Computed values

compound; system; functional; remark; result
XeF2 adsorbed on θ-TaN(0001), with a full layer of NH in the places of the next N; coverage 1.12 per nm², reacted: split into Xe (unbound) and 2 × HF (with H from the surface, unbound), 2 Xe-F bonds opened; vdW-DF2; an idealized termination; min. d(F–H), adsorbate F to surface H 0.97 angstrom
Zr/1H-WS2 free-standing monolayer with two adjacent top-face S monovacancies (one Zr atom); -; r²SCAN+rVV10; this method missed its lab check; "binding energy at the most stable site, relative to the free atom (positive = bound) 6.44 eV; energy of the transition state for crossing the sheet, with the free atom as zero -1.52 eV; formation energy at the most stable site, referenced to bulk Zr -0.48 eV; ETS for penetration vs. bulk Zr 4.43 eV; ΔE_min (ref. adatom on pristine sheet) -4.22 eV; energy of the penetration transition state referenced to the adatom on the pristine sheet 0.70 eV"
short-circuited WN(0001)/Al0.86Sc0.14N(0001)/WN(0001) capacitor with a wurtzite film and N-terminated electrodes; 8 cation layers, ordered alloy with the minority cation in zigzag chains, NiAs-structure WN electrodes strained to the film's in-plane lattice, abrupt interfaces, single domain, layer 1 at the interface the polarization points away from; r²SCAN+rVV10; "not checked against measurements; an electrode reconstructed"; "mean cation Bader charge q_Bader in cation plane 1 2.33 e; mean cation Bader charge q_Bader in cation plane 2 2.32 e; mean cation Bader charge q_Bader in cation plane 3 2.32 e; mean cation Bader charge q_Bader in cation plane 4 2.32 e; mean cation Bader charge q_Bader in cation plane 5 2.32 e; mean cation Bader charge q_Bader in cation plane 6 2.32 e"
amorphous GaZnO_x (Ga/Zn = 1/1); O atom (bonded to 2 Ga and 1 Zn at 1.84 to 2.02 Å), pristine, quenched model 5; HSE06 on r²SCAN geometries; "such values missed their lab check; a learned potential made the glass"; ¹⁷O QCC (C_Q) 5.60 MHz